Relaxed structures from a DFT study of interstitial H at the As core of the Lomer edge dislocation in GaAs (F-43m)

They can include metastable forms and reference structures, such as a clean host or a free molecule. Learned potentials proposed many of the starting structures, and made any amorphous part.

The defect in the dipole's cell (As280Ga280H, charge -1), relaxed in r2SCAN:
561
Lattice="19.9079 -20.1493 -2.0116 19.9108 20.1493 1.9971 0 0 16.0337" pbc="T T T"
Ga 19.961 -17.993 -0.001
As 22.056 -16.56 -0.009
As 18.117 -16.466 -0.019
Ga 24.434 -12.286 -0.01
Ga 20.449 -12.24 -0.011
Ga 16.548 -12.143 -0.005
Ga 12.633 -11.978 -0.005
As 26.512 -10.891 -0.011
As 18.534 -10.752 -0.007
As 22.461 -10.806 -0.011
As 10.617 -10.673 -0.004
As 14.641 -10.677 -0.007
Ga 8.63 -6.674 -0.003
Ga 12.597 -6.674 -0.005
Ga 16.498 -6.564 -0.006
Ga 20.37 -6.475 -0.008
Ga 24.38 -6.47 -0.011
Ga 28.453 -6.414 -0.029
Ga 32.577 -6.395 -0.019
As 10.613 -5.362 -0.004
As 6.724 -5.223 -0.003
As 14.503 -5.224 -0.005
As 18.356 -5.037 -0.007
As 22.32 -5.028 -0.008
As 26.357 -4.984 -0.011
As 34.684 -4.978 -0.007
As 30.495 -4.923 -0.047
Ga 9.396 -1.238 -0.004
Ga 11.831 -1.238 -0.004
Ga 5.545 -0.822 -0.001
Ga 15.679 -0.822 -0.006
Ga 1.525 -0.738 0.003
Ga 19.696 -0.743 -0.007
Ga 23.736 -0.7 -0.007
Ga 37.294 -0.694 -0.003
Ga 27.822 -0.628 -0.008
Ga 33.225 -0.621 -0.005
Ga 30.513 -3.428 1.934
As 32.744 -2.128 1.906
As 19.564 -19.393 1.997
Ga 18.317 -15.073 1.997
Ga 22.265 -15.137 1.996
As 20.347 -13.653 1.996
As 24.353 -13.736 1.995
As 16.479 -13.519 1.998
Ga 18.533 -9.36 1.997
Ga 22.46 -9.363 1.995
Ga 26.501 -9.401 1.994
Ga 10.615 -9.331 2
Ga 14.628 -9.333 1.998
As 8.605 -8.016 2.001
As 12.624 -8.016 1.999
As 16.579 -7.932 1.998
As 20.473 -7.898 1.996
As 24.468 -7.929 1.995
As 28.507 -7.888 1.992
Ga 10.613 -4.03 2
Ga 6.84 -3.862 2.001
Ga 14.386 -3.863 1.999
Ga 18.162 -3.624 1.997
Ga 22.135 -3.595 1.996
Ga 26.226 -3.518 1.991
Ga 34.816 -3.514 2.004
As 8.789 -2.512 2
As 12.438 -2.514 2
As 5.114 -2.214 2.003
As 16.111 -2.214 1.998
As 20.05 -2.149 1.997
As 24.062 -2.119 1.997
As 36.967 -2.094 2.013
As 28.233 -2.046 1.978
Ga 8.185 1.908 2.002
Ga 13.051 1.908 1.999
Ga 4.06 2.1 2.003
Ga 17.184 2.097 1.997
Ga 21.199 2.145 1.998
Ga 25.14 2.2 2.009
Ga 28.795 2.7 1.993
Ga 32.301 2.654 1.992
As 10.62 3.103 2
As 6.247 3.467 2.002
As 14.996 3.463 1.999
As 19.102 3.582 1.997
As 23.076 3.635 1.997
As 26.768 3.941 1.989
As 34.314 3.928 1.987
As 30.56 4.261 1.997
Ga 8.602 7.713 2
Ga 12.636 7.713 1.999
Ga 16.712 7.862 1.998
Ga 20.703 7.899 1.997
Ga 24.596 8.009 1.995
Ga 28.515 8.166 1.995
As 10.618 9.234 2
As 14.632 9.259 1.999
As 18.688 9.335 1.998
As 22.609 9.398 1.995
As 26.506 9.468 1.995
Ga 24.639 13.587 1.995
Ga 16.755 13.682 1.999
Ga 20.762 13.681 1.999
As 18.812 15.13 2.004
As 22.78 15.113 1.997
Ga 36.005 2.233 2.072
Ga 19.961 -17.993 3.994
As 22.057 -16.559 4.001
As 18.117 -16.466 4.012
Ga 24.434 -12.285 4
Ga 20.449 -12.24 4.003
Ga 16.548 -12.143 4.001
Ga 12.633 -11.978 4.003
As 26.512 -10.89 3.999
As 18.534 -10.752 4.002
As 22.461 -10.806 4.001
As 10.617 -10.673 4.004
As 14.641 -10.677 4.003
Ga 8.63 -6.674 4.005
Ga 12.597 -6.674 4.003
Ga 16.498 -6.564 4.002
Ga 20.371 -6.475 4
Ga 24.386 -6.466 3.999
Ga 28.474 -6.387 3.998
Ga 32.559 -6.385 3.997
As 10.613 -5.362 4.004
As 6.724 -5.223 4.005
As 14.503 -5.224 4.003
As 18.356 -5.037 4.001
As 22.322 -5.028 4
As 26.361 -4.976 3.998
As 34.675 -4.983 3.997
As 30.511 -4.87 3.998
H 30.502 -1.54 3.998
Ga 9.399 -1.239 4.004
Ga 11.833 -1.239 4.004
Ga 32.03 -1.101 3.995
Ga 5.552 -0.821 4.007
Ga 15.68 -0.822 4.002
Ga 1.539 -0.73 4.008
Ga 19.698 -0.742 4.001
Ga 23.749 -0.69 3.999
Ga 27.923 -0.633 3.998
Ga 37.257 -0.599 3.995
As 7.752 0.528 4.006
As 13.482 0.527 4.003
As 3.684 0.698 4.008
As 17.558 0.693 4.001
As 21.594 0.743 4
As 25.654 0.807 4
As 35.388 0.898 3.994
As 31.795 1.315 3.997
As 29.296 1.394 3.997
Ga 10.62 4.63 4.004
Ga 6.407 4.91 4.006
Ga 14.834 4.907 4.003
Ga 18.888 5.006 4.001
Ga 22.854 5.052 4
Ga 26.682 5.307 3.998
Ga 34.373 5.297 3.996
Ga 30.539 5.569 3.997
As 8.586 6.21 4.005
As 12.655 6.208 4.004
As 16.798 6.408 4.003
As 20.816 6.476 4.001
As 24.666 6.632 3.999
As 28.526 6.829 3.998
As 32.543 6.839 3.996
Ga 10.616 10.74 4.003
Ga 14.64 10.752 4.003
Ga 18.683 10.783 4.003
Ga 22.607 10.792 4
Ga 26.514 10.815 3.999
As 16.673 12.219 4.003
As 24.562 12.217 3.999
As 12.628 12.264 4.003
As 20.666 12.252 4.001
Ga 22.969 16.528 4.001
Ga 18.983 16.572 4.009
As 21.082 18.005 4.005
Ga 36.005 2.234 5.917
As 19.542 -19.4 5.997
Ga 18.31 -15.076 6.014
Ga 22.261 -15.14 6.005
As 20.343 -13.657 6.011
As 24.35 -13.738 6.004
As 16.48 -13.514 6.009
Ga 18.532 -9.359 6.006
Ga 22.459 -9.363 6.005
Ga 26.5 -9.401 6.003
Ga 10.615 -9.331 6.008
Ga 14.627 -9.332 6.006
As 8.605 -8.016 6.009
As 12.624 -8.016 6.007
As 16.579 -7.932 6.007
As 20.472 -7.898 6.005
As 24.468 -7.929 6.003
As 28.506 -7.888 6.003
Ga 10.613 -4.03 6.008
Ga 6.84 -3.862 6.009
Ga 14.386 -3.863 6.007
Ga 18.162 -3.624 6.004
Ga 22.135 -3.594 6.003
Ga 26.227 -3.517 6.004
Ga 34.816 -3.514 5.99
As 8.789 -2.512 6.008
As 12.438 -2.514 6.009
As 5.114 -2.215 6.01
As 16.111 -2.214 6.006
As 20.051 -2.149 6.004
As 24.062 -2.118 6.002
As 36.967 -2.094 5.976
As 28.234 -2.046 6.019
Ga 8.185 1.908 6.01
Ga 13.051 1.909 6.007
Ga 4.06 2.101 6.012
Ga 17.184 2.097 6.005
Ga 21.198 2.145 6.003
Ga 25.139 2.2 5.99
Ga 28.795 2.7 6.002
Ga 32.301 2.654 6.002
As 10.62 3.103 6.009
As 6.247 3.468 6.01
As 14.996 3.464 6.007
As 19.102 3.582 6.005
As 23.075 3.635 6.004
As 26.769 3.941 6.007
As 34.314 3.928 6.005
As 30.561 4.26 5.997
Ga 8.603 7.714 6.01
Ga 12.635 7.714 6.008
Ga 16.711 7.863 6.007
Ga 20.703 7.9 6.005
Ga 24.596 8.009 6.003
Ga 28.515 8.166 6
As 10.618 9.237 6.009
As 14.631 9.26 6.007
As 18.688 9.336 6.006
As 22.609 9.398 6.004
As 26.506 9.468 6.002
Ga 24.639 13.587 6.003
Ga 16.753 13.685 6.007
Ga 20.762 13.679 6.005
As 18.811 15.127 6.006
As 22.78 15.112 6.004
Ga 30.515 -3.426 6.061
As 32.745 -2.127 6.085
Ga 19.938 -18.006 8.004
As 22.037 -16.567 8.007
As 18.067 -16.509 8.006
Ga 24.432 -12.287 8.009
Ga 20.446 -12.242 8.014
Ga 16.545 -12.14 8.011
Ga 12.632 -11.978 8.013
As 26.51 -10.891 8.007
As 18.533 -10.751 8.012
As 22.458 -10.807 8.01
As 10.616 -10.672 8.013
As 14.638 -10.675 8.012
Ga 8.629 -6.674 8.013
Ga 12.596 -6.673 8.011
Ga 16.498 -6.562 8.01
Ga 20.369 -6.474 8.008
Ga 24.38 -6.469 8.008
Ga 28.453 -6.414 8.024
Ga 32.577 -6.395 8.013
As 10.613 -5.362 8.012
As 6.724 -5.223 8.013
As 14.503 -5.223 8.011
As 18.356 -5.036 8.009
As 22.32 -5.027 8.007
As 26.358 -4.983 8.007
As 34.684 -4.978 8
As 30.495 -4.922 8.041
Ga 9.396 -1.238 8.012
Ga 11.831 -1.239 8.012
Ga 5.545 -0.822 8.014
Ga 15.679 -0.822 8.01
Ga 1.525 -0.738 8.012
Ga 19.696 -0.743 8.009
Ga 23.736 -0.7 8.006
Ga 37.294 -0.693 7.992
Ga 27.823 -0.628 8.004
Ga 33.226 -0.621 7.997
As 7.746 0.527 8.013
As 13.482 0.527 8.011
As 3.671 0.695 8.014
As 17.557 0.693 8.009
As 21.591 0.744 8.008
As 25.627 0.818 8.005
As 35.426 0.847 7.959
As 29.28 1.345 8
As 31.767 1.341 8.009
Ga 10.619 4.629 8.013
Ga 6.405 4.909 8.015
Ga 14.834 4.907 8.011
Ga 18.888 5.006 8.009
Ga 22.854 5.051 8.007
Ga 26.679 5.31 8.009
Ga 34.377 5.304 7.998
Ga 30.539 5.569 7.996
As 8.584 6.209 8.014
As 12.654 6.208 8.012
As 16.797 6.408 8.011
As 20.816 6.475 8.009
As 24.664 6.634 8.009
As 28.526 6.83 8.003
As 32.542 6.84 8.006
Ga 10.615 10.741 8.015
Ga 14.64 10.752 8.012
Ga 18.683 10.783 8.01
Ga 22.607 10.793 8.008
Ga 26.514 10.815 8.006
As 16.673 12.219 8.011
As 24.562 12.216 8.007
As 12.628 12.264 8.013
As 20.666 12.252 8.009
Ga 22.969 16.528 8.008
Ga 18.983 16.573 8.003
As 21.082 18.005 8.005
As 19.544 -19.403 10.013
Ga 18.287 -15.101 10.013
Ga 22.251 -15.146 10.012
As 20.325 -13.672 10.012
As 24.341 -13.744 10.01
As 16.476 -13.517 10.015
Ga 18.531 -9.357 10.014
Ga 22.459 -9.362 10.012
Ga 26.495 -9.41 10.017
Ga 10.614 -9.33 10.017
Ga 14.626 -9.33 10.015
As 8.604 -8.015 10.018
As 12.623 -8.014 10.016
As 16.578 -7.93 10.015
As 20.472 -7.897 10.013
As 24.467 -7.93 10.012
As 28.502 -7.903 10.022
Ga 10.613 -4.03 10.017
Ga 6.84 -3.862 10.017
Ga 14.386 -3.862 10.016
Ga 18.162 -3.624 10.013
Ga 22.136 -3.596 10.012
Ga 26.228 -3.525 10.009
Ga 34.825 -3.525 10.006
Ga 30.527 -3.382 10.008
As 8.789 -2.513 10.016
As 12.438 -2.513 10.017
As 5.115 -2.215 10.019
As 16.111 -2.214 10.014
As 20.052 -2.149 10.013
As 24.064 -2.119 10.011
As 36.981 -2.114 10.003
As 28.229 -2.028 10.011
As 32.826 -2.027 10.006
Ga 8.178 1.907 10.018
Ga 13.05 1.908 10.015
Ga 4.046 2.097 10.019
Ga 17.183 2.096 10.013
Ga 21.196 2.144 10.012
Ga 25.133 2.203 10.01
Ga 35.914 2.195 9.987
Ga 28.795 2.678 10.007
Ga 32.263 2.681 10.01
As 10.616 3.102 10.016
As 6.236 3.465 10.018
As 14.995 3.463 10.015
As 19.101 3.581 10.014
As 23.072 3.636 10.013
As 26.772 3.933 10.011
As 34.284 3.935 10.006
As 30.527 4.277 10.008
Ga 8.601 7.712 10.018
Ga 12.635 7.713 10.017
Ga 16.712 7.862 10.015
Ga 20.703 7.899 10.013
Ga 24.595 8.01 10.013
Ga 28.515 8.166 10.007
As 10.617 9.234 10.017
As 14.632 9.259 10.016
As 18.688 9.335 10.014
As 22.608 9.398 10.013
As 26.506 9.468 10.01
Ga 24.64 13.586 10.011
Ga 16.756 13.682 10.016
Ga 20.762 13.681 10.011
As 18.812 15.13 10.008
As 22.781 15.112 10.012
Ga 19.939 -18.006 12.023
As 22.037 -16.566 12.017
As 18.067 -16.509 12.02
Ga 24.427 -12.293 12.014
Ga 20.445 -12.243 12.011
Ga 16.545 -12.14 12.018
Ga 12.631 -11.978 12.019
As 26.505 -10.902 12.014
As 18.532 -10.751 12.017
As 22.457 -10.809 12.013
As 10.616 -10.672 12.02
As 14.638 -10.675 12.018
Ga 8.63 -6.674 12.022
Ga 12.597 -6.674 12.02
Ga 16.498 -6.562 12.019
Ga 20.37 -6.474 12.017
Ga 24.383 -6.47 12.015
Ga 28.468 -6.391 12.014
Ga 32.583 -6.389 12.014
As 10.613 -5.362 12.021
As 6.724 -5.223 12.022
As 14.503 -5.223 12.02
As 18.356 -5.036 12.018
As 22.322 -5.028 12.017
As 26.361 -4.979 12.015
As 34.689 -4.98 12.013
As 30.525 -4.868 12.014
Ga 9.396 -1.238 12.021
Ga 11.831 -1.238 12.021
Ga 5.545 -0.823 12.023
Ga 15.679 -0.822 12.019
Ga 1.528 -0.742 12.024
Ga 19.696 -0.743 12.018
Ga 23.735 -0.701 12.016
Ga 37.309 -0.699 12.011
Ga 27.828 -0.626 12.015
Ga 33.233 -0.629 12.013
As 7.745 0.527 12.023
As 13.482 0.527 12.019
As 3.669 0.694 12.024
As 17.557 0.693 12.018
As 21.591 0.743 12.017
As 25.628 0.816 12.017
As 35.422 0.823 12.011
As 29.284 1.344 12.014
As 31.772 1.341 12.013
Ga 10.617 4.627 12.021
Ga 6.399 4.906 12.022
Ga 14.834 4.905 12.019
Ga 18.888 5.005 12.018
Ga 22.853 5.052 12.017
Ga 26.682 5.305 12.015
Ga 34.374 5.303 12.013
Ga 30.528 5.575 12.014
As 8.581 6.205 12.021
As 12.653 6.206 12.02
As 16.798 6.407 12.019
As 20.815 6.476 12.018
As 24.666 6.631 12.016
As 28.518 6.836 12.015
As 32.537 6.837 12.013
Ga 10.618 10.735 12.024
Ga 14.644 10.746 12.022
Ga 18.686 10.782 12.019
Ga 22.607 10.794 12.016
Ga 26.515 10.813 12.015
As 16.676 12.217 12.019
As 24.563 12.216 12.015
As 12.633 12.257 12.025
As 20.666 12.254 12.016
Ga 22.973 16.526 12.016
Ga 19 16.558 12.016
As 21.085 18.003 12.015
As 19.542 -19.4 14.03
Ga 18.31 -15.076 14.012
Ga 22.26 -15.141 14.02
As 20.342 -13.657 14.014
As 24.348 -13.74 14.02
As 16.48 -13.514 14.021
Ga 18.531 -9.36 14.022
Ga 22.457 -9.365 14.017
Ga 26.494 -9.41 14.012
Ga 10.615 -9.331 14.025
Ga 14.627 -9.332 14.023
As 8.605 -8.016 14.026
As 12.624 -8.016 14.024
As 16.578 -7.932 14.023
As 20.472 -7.899 14.021
As 24.466 -7.932 14.018
As 28.501 -7.903 14.007
Ga 10.613 -4.03 14.025
Ga 6.841 -3.862 14.026
Ga 14.386 -3.862 14.024
Ga 18.163 -3.624 14.022
Ga 22.136 -3.596 14.021
Ga 26.228 -3.525 14.021
Ga 34.825 -3.525 14.02
Ga 30.527 -3.381 14.02
As 8.789 -2.513 14.025
As 12.438 -2.513 14.026
As 5.115 -2.215 14.028
As 16.111 -2.214 14.023
As 20.052 -2.149 14.022
As 24.064 -2.119 14.021
As 36.981 -2.114 14.02
As 28.228 -2.028 14.019
As 32.826 -2.027 14.019
Ga 8.178 1.907 14.027
Ga 13.05 1.908 14.024
Ga 4.045 2.097 14.03
Ga 17.183 2.096 14.022
Ga 21.196 2.144 14.022
Ga 25.133 2.203 14.023
Ga 35.915 2.195 14.035
Ga 28.795 2.678 14.022
Ga 32.263 2.681 14.016
As 10.616 3.102 14.025
As 6.236 3.464 14.027
As 14.995 3.463 14.024
As 19.101 3.582 14.022
As 23.071 3.636 14.022
As 26.772 3.933 14.019
As 34.284 3.935 14.019
As 30.527 4.277 14.02
Ga 8.6 7.708 14.025
Ga 12.636 7.709 14.024
Ga 16.714 7.859 14.023
Ga 20.704 7.899 14.022
Ga 24.595 8.011 14.019
Ga 28.515 8.166 14.022
As 10.618 9.229 14.025
As 14.634 9.254 14.024
As 18.689 9.335 14.023
As 22.608 9.399 14.02
As 26.506 9.468 14.021
Ga 24.641 13.586 14.02
Ga 16.76 13.679 14.024
Ga 20.766 13.677 14.022
As 18.816 15.126 14.023
As 22.782 15.112 14.021
As 7.746 0.527 16.032
As 13.482 0.527 16.028
As 3.671 0.695 16.035
As 17.557 0.693 16.026
As 21.59 0.744 16.026
As 25.627 0.818 16.028
As 29.28 1.344 16.029
As 31.767 1.342 16.018
Ga 10.619 4.628 16.029
Ga 6.404 4.907 16.03
Ga 14.834 4.905 16.028
Ga 18.888 5.005 16.027
Ga 22.855 5.051 16.027
Ga 26.679 5.31 16.021
Ga 34.377 5.305 16.027
Ga 30.539 5.569 16.031
As 8.584 6.207 16.03
As 12.654 6.206 16.029
As 16.798 6.407 16.028
As 20.816 6.475 16.026
As 24.664 6.634 16.022
As 28.526 6.83 16.026
As 32.541 6.84 16.02
Ga 10.617 10.734 16.027
Ga 14.644 10.746 16.026
Ga 18.686 10.782 16.027
Ga 22.607 10.793 16.025
Ga 26.514 10.815 16.025
As 16.676 12.217 16.028
As 24.563 12.217 16.024
As 12.633 12.257 16.025
As 20.666 12.254 16.028
Ga 22.973 16.526 16.026
Ga 19 16.558 16.03
As 21.085 18.003 16.028
As 35.426 0.848 16.063
